Within DFT-PBEsol, the neutral Sn self-interstitial (Sn<sub>i</sub>) in SnZrScC (P-6m2) (32-atom cell) is found to have a density of states within about 0.4 eV of the Fermi level of 0.348 states/eV per atom. Within r2SCAN+D3(BJ), a neutral K interstitial in K2ZnTe2 (C2/c) (30-atom cell, from the pure elements) is found to have a formation energy of 1.1 eV. Sc at the Ca position (Sc<sub>Ca</sub>) in GaNi<sub>3</sub>Ca<sub>2</sub>Si<sub>4</sub> (P-4m2) (1 in 8) was studied in DFT (r2SCAN), where its substitution energy equals -0.7 eV. Within r2SCAN+D3(BJ), Ga<sub>2</sub>PdY (Cmcm) is found to have a density of states within about 0.2 eV of the Fermi level of 0.381 states/eV per atom. P at the Cu position (P<sub>Cu</sub>) in orthorhombic Cu<sub>2</sub>GeSe<sub>3</sub> (1 in 10) was studied in DFT-PBEsol (remark: doubtful: it relaxed to a cell whose proportions differ from the given one's by over 8%), where its substitution energy equals 2.3 eV. Within HSE12s, the (11-20) surface of Sc3O (P6322) (5.6 Å film) (remark: doubtful: it includes the strain energy of another functional's geometry) is found to have a surface energy of 1.5 J/m². A (1 0 0) slab of MoYN<sub>3</sub> (Ama2) (3.7 Å film) was studied in hybrid DFT (HSE06), where its theoretical smallest direct gap equals 2.391 eV. Within DFT (r2SCAN), neutral Zn on the Mg site (Zn<sub>Mg</sub>) (site 2 of 2) in ZnCd<sub>2</sub>Mg<sub>3</sub>Te<sub>6</sub> (P-4m2) (48-atom cell) is found to have a mean outward shift of the defect site's first shell of neighbours of -0.111 Å and a largest shift of a host atom of 0.120 Å. Within BLYP, a (1 0 0) slab of RbHS (Cmcm) (12.2 Å film) (remark: doubtful: it includes the strain energy of another functional's geometry) is found to have a surface energy of 0.1 J/m². Within DFT (r2SCAN), Cr at the Mo position (Cr<sub>Mo</sub>) in MoHfO<sub>4</sub> (I4<sub>1</sub>/amd) (1 in 4) (remark: doubtful) is found to have a substitution energy of 0.6 eV. Neutral Mo on the Al site (Mo<sub>Al</sub>) (next to 3 Al, 12 Co and 1 Mo) in Al<sub>2</sub>Co<sub>8</sub>MoNb (P3m1) (36-atom cell) was studied in DFT-PBEsol (remark: doubtful), where its net spin moment of the cell equals 8.56 μB. Ru at the Fe position (Ru<sub>Fe</sub>) (site 2 of 2) in FeLiO<sub>3</sub> (P1) (1 in 6) was studied in r2SCAN+rVV10 (remark: not the ground state; doubtful: it includes the strain energy of another functional's geometry), where its substitution energy equals 1.0 eV.